HSE06 ΔSCF on r2SCAN+rVV10 geometries gives a surface Zn atom (bonded to 3 O, and to Xe of the adsorbate; 1.9 Å below the adsorbate-free surface's top heavy atom) beside reacted XeF2 (split into Xe (on Zn) and 2 × F (on Ga)) on bare a-InGaZnO₄ surface (coverage 0.86 per nm²) (remark: its lab check passed, but had no case like this; one small patch, and a learned potential made the glass; other products may be lower) a core-level Zn 2p3/2 binding-energy shift (relative to the substrate's own line) of 0.61 eV.